DFT results

At the SCAN level, monoclinic Pb2SSe (C2/m) (remark: doubtful: it includes the strain energy of another functional's geometry) shows an E_form of -0.61 eV per atom.
At the optB88-vdW level, tetragonal NaYAsBr (P4/mmm) (ε_biax = -3% in the (001) plane) (remark: doubtful) shows a density of states within about 0.2 eV of the Fermi energy of 0.030 states/eV per atom.
At the HSE06@PBE level, monoclinic HfZrO4 (Pc) (uniaxial strain ∥ [010]: -2%) shows a theoretical minimum direct band gap of 6.135 eV.
At the PBEsol level, monoclinic PbGe2SiO8 (C2) shows a volume of 14.9 A^3/atom.
According to r²SCAN, Ag3Se2 (P-421m) has a mass per unit volume of 6.942 g/cm^3, an avg. NN distance rNN of 2.638 Å, a length of lattice vector a of 6.975 Å, a unit-cell edge length c of 4.735 Å and a mean first-shell distance at the Ag site of 2.804 Å.
According to PET-OMat-S (machine-learned potential), spinel CdIn2S4 has a polycrystalline shear modulus in the Voigt-Reuss-Hill approximation of 21.69 GPa, a Hill-averaged Young's modulus of 58.38 GPa, an elastic stiffness coefficient c11 of 78.03 GPa, an elastic stiffness coefficient c12 of 55.69 GPa, an elastic stiffness coefficient c44 of 33.75 GPa and a Poisson's ratio (Voigt–Reuss–Hill average) of 0.346. Measurements on CdIn2S4 (Fd-3m) find a C11 of 121.5 GPa (spinel, 300 K, Brillouin scattering), a C12 of 24.6 GPa (spinel, 300 K, Brillouin scattering) and a C44 of 25.7 GPa (spinel, 300 K, Brillouin scattering).
According to PBE, tetragonal SnGeS4 (I-4) (uniaxial strain ∥ [100]: +1.6%) (remark: doubtful) has a harmonic mean of the directional hole effective masses of 0.621 m_e.
According to PET-MAD-S 1.6 (machine-learned potential), Cd2Sn2SSe3 (R3m) (+2% biaxial strain in the (10-10) plane) has a strain energy of 5.390 meV atom⁻¹ and a mean in-plane stress (negative in compression) of 1.560 GPa.